DFT results

[r2SCAN+rVV10] rhombohedral Tl3Pu3HfTe8 (R-3m): Bader partial charge averaged over Tl sites = 0.50 e, Bader partial charge averaged over Pu sites = 1.57 e, Bader partial charge averaged over Hf sites = 1.88 e, Bader partial charge averaged over Te sites = -1.01 e
[r2SCAN] rhombohedral Nb2Zn3Al (R-3m): bulk elastic modulus = 156 GPa
[r2SCAN+rVV10] monoclinic Tl5I2Br3 (C2/m): E_form = -0.82 eV atom⁻¹
[r2SCAN] tetragonal CaCu8P4 (I4/m): interband ε2 at 0.5 eV = 35, interband ε2 at 0.75 eV = 13, interband ε2 at 1 eV = 8.8, interband ε2 at 1.25 eV = 11, interband ε2 at 1.5 eV = 14, interband ε2 at 2 eV = 13
[r2SCAN+rVV10] C12H28N4O2P2 (P-1): G-modulus = 6.2 GPa, Young's modulus of elasticity = 15.7 GPa, Poisson's ratio = 0.26, density = 1.32 g/cm³, bulk modulus B = 10.2 GPa, universal anisotropy index A^U = 1.4
[r2SCAN+rVV10] monoclinic BaAgS5 (C2/c): E_form = -0.68 eV atom⁻¹
[r2SCAN] orthorhombic BaLuCuSe2S (Cmcm): volume = 24.0 Å^3/atom
[r2SCAN+rVV10] FrK3S2 (Pmc21): electron effective mass along c = 0.30 m0, electron effective mass me* along the a direction = 0.31 m0, electron effective mass along the b axis = 0.32 m0
[HSE06] Pd4Pt3 (C2/m): calculated E_gap = 0.00 eV
[r2SCAN+rVV10] trigonal NbVCTe2 (P3m1): interband ε2 at 3 eV = 17, interband ε2 at 5 eV = 8.5
[r2SCAN+U] monoclinic Na2BaCuV2O8 (C2/c): net magnetization = 0.062 T
[r2SCAN] orthorhombic Sr2Mg3Zn4 (Cmce): Bader partial charge averaged over Sr sites = 1.26 e, Bader partial charge averaged over Mg sites = 1.19 e, Bader partial charge averaged over Zn sites = -1.52 e